{"compound": "RbGd₂CuS₄(001) slab", "space_group": "Cmcm", "system": "RbCuS-terminated, with S beneath, from the bulk band edges", "method": "DFT-HSE06", "electron affinity [eV]": 2.72}
{"compound": "bixbyite In₂O₃", "space_group": "Ia3̄", "system": "Cl interstitial (Clᵢ), under the most favorable growth conditions for the defect", "method": "r2SCAN with HSE06 band edges", "remark": "further charges may be stable", "formation energy in the +3 charge state with the Fermi level at the valence band maximum [eV]": 2.36, "formation energy in the +2 charge state with the Fermi level at the valence band maximum [eV]": 2.90, "formation energy in the +1 charge state with the Fermi level at the valence band maximum [eV]": 3.32, "formation energy in the 0 charge state with the Fermi level at the valence band maximum [eV]": 5.04, "formation energy in the -1 charge state with the Fermi level at the valence band maximum [eV]": 6.85}
{"compound": "Al2Ti7O15", "space_group": "C2/m", "system": "(010) surface, ending in Al2Ti7O15 over Al2Ti7O15", "method": "DFT-r2SCAN", "Al surface-atom displacement along the outward normal, referenced to the slab center [Å]": -0.42, "Ti surface-atom displacement along the outward normal, referenced to the slab center [Å]": -0.33}
{"compound": "ZnPtSbO₆(101̄2) slab", "space_group": "P3̄1c", "system": "terminated by 2 O, with 2 O and PtSb beneath", "method": "DFT-r2SCAN", "work function [eV]": 6.88}
{"compound": "perovskite ScVO₃(001) slab", "system": "terminated by 2 O, with O beneath", "method": "r2SCAN+U", "local moment on the vanadium atoms nearest the surface [μ_B]": 1.41}
{"compound": "C₁₀H₁₅CaNO₉P₂(010) slab", "space_group": "P1̄", "system": "terminated by 2 H (out of 3 H), with O, H, H (out of 3 H), H₂O₂, H, C₂H and C₄HO₄ beneath, from the bulk band edges", "method": "r2SCAN+rVV10", "ionization potential [eV]": 6.33}
{"compound": "BaPr2ZnO5", "space_group": "I4/mcm", "system": "(112) surface, ending in half a plane of Zn2O2 over O, from the bulk band edges", "method": "DFT-r2SCAN", "remark": "4f levels left out", "ionization potential [eV]": 4.94}
{"compound": "AgNiF₃(010) slab", "space_group": "Cmcm", "system": "Ag-terminated, with 2 F beneath, from the bulk band edges", "method": "DFT-HSE06", "electron affinity [eV]": 2.33}